DFT results

SrRu2GeP (I4mm)
functional: GGA-PBEsol
formation energy: -0.75 eV/atom

CaGa2Se2Te2 (Cccm)
functional: PBEsol+D3
remark: doubtful: it includes the strain energy of another functional's geometry
formation energy: -0.82 eV/atom

rhombohedral ordered CaS$_{0.5}$Se$_{0.5}$ (R$\bar{3}$m, #166), +1.5% biaxial strain parallel to (0001)
functional: r²SCAN
a: 4.178 angstrom
cell length c: 19.97 angstrom
density ρ: 3.154 g cm⁻³
nearest-neighbor distance averaged over all atoms: 2.915 angstrom
shortest Ca–X distance (X in the first shell): 2.898 angstrom
longest center-to-vertex distance in the Ca coordination polyhedron: 2.964 angstrom

MgHfN2 (R-3m), at 7.5 GPa
functional: GGA-PBEsol
mean atomic volume: 10.7 Å³/atom

orthorhombic Y$_{3}$TiN$_{4}$ (Cmmm, #65)
functional: WC
N(E) within ~0.2 eV of E$_{F}$: 0.192 states/eV per atom

Ca2BiIO6 (R3)
functional: SevenNet-0 (machine-learned potential)
lowest zone-center optical phonon frequency (negative if imaginary): 98.02 cm⁻¹

D022 VAl3 (I4/mmm)
functional: PBEsol+DMFT
highest long-lived on-site d-electron moment in the paramagnetic (PM) phase: 0.143 μB
largest instantaneous d-shell magnetic moment: 1.845 μB
quasiparticle mass enhancement 1/Z: 1.261

trigonal Re$_2$SSe$_3$ (#164)
functional: r²SCAN
remark: doubtful: it includes the strain energy of another functional's geometry
formation energy: -0.10 eV/atom

monoclinic Ag$_{3}$TiF$_{7}$ (Cm, #8)
functional: r²SCAN
lowest zone-center optical phonon frequency (negative if imaginary): 33.85 cm⁻¹

Ca2Si3O8 (C2/m)
functional: GGA-PBEsol
static k value: 10.2

tetragonal ordered RuGe$_{0.5}$Sn$_{0.5}$ (P4/mmm, #123)
functional: r²SCAN
phonon resistivity ρ$_{ph}$ perpendicular to c at T = 300 K: 9.601 micro-ohm cm
e-ph resistivity at 300 K (I ∥ c): 12.49 micro-ohm cm
e-ph coupling constant: 0.259
electron mean free path at 300 K: 20.65 nm

monoclinic Ag$_{2}$PbBr$_{4}$ (C2/m, #12)
functional: GGA-PBEsol
shortest Pb–X distance (X in the first shell): 3.013 angstrom
longest center-to-vertex distance in the Pb coordination polyhedron: 3.021 angstrom